First-principles data

With r2SCAN, we obtain for NaCrSeS (R3m, rhombohedral) an isochoric specific heat capacity (298 K) of 0.495 J/(g K).
With r2SCAN+U, we obtain for WOF3 (P2_12_12_1, orthorhombic) an isochoric specific heat capacity (298 K) of 0.383 J/(g K).
Calculations on BaErAgSe3 (Cmcm, orthorhombic) with r2SCAN+rVV10 yield an isochoric specific heat capacity (298 K) of 0.224 J/(g K).
With r2SCAN+U, we obtain for MnScInF6 (P312, trigonal) an isochoric specific heat capacity (298 K) of 0.600 J/(g K).
Calculations on lead monoxide (Pnma, orthorhombic) with r2SCAN+rVV10 yield an isochoric specific heat capacity (298 K) of 0.200 J/(g K).
Calculations on AgCuZnF6 (P-31c, trigonal) with r2SCAN yield an isochoric specific heat capacity (298 K) of 0.559 J/(g K).
With r2SCAN+rVV10, we obtain for Ba4TiSb4 (P4_2/nmc, tetragonal) an isochoric specific heat capacity (298 K) of 0.202 J/(g K).
With r2SCAN+rVV10, we obtain for LaBi3S6 (P21/m) an isochoric specific heat capacity (298 K) of 0.246 J/(g K).
With r2SCAN, we obtain for Ag2W2O7 (P-1) an isochoric specific heat capacity (298 K) of 0.305 J/(g K).
With r2SCAN, we obtain for MgZnF4 (Pnc2) an isochoric specific heat capacity (298 K) of 0.754 J/(g K).
With r2SCAN+U+rVV10, we obtain for CdMn3Br8 (R-3m, rhombohedral) an isochoric specific heat capacity (298 K) of 0.317 J/(g K).
With r2SCAN+rVV10, we obtain for AlIrBr6 (C2) an isochoric specific heat capacity (298 K) of 0.270 J/(g K).
With r2SCAN+rVV10, we obtain for CsAu3Se2 (P-3m1, trigonal) an isochoric specific heat capacity (298 K) of 0.165 J/(g K).
With r2SCAN+U, we obtain for CoSi(BO3)2 (R-3, rhombohedral) an isochoric specific heat capacity (298 K) of 0.686 J/(g K).
With r2SCAN, we obtain for EuMgH4 (Cmc2_1, orthorhombic) an isochoric specific heat capacity (298 K) of 0.417 J/(g K).
Calculations on Ag3PO4 (R3c) with r2SCAN yield an isochoric specific heat capacity (298 K) of 0.367 J/(g K).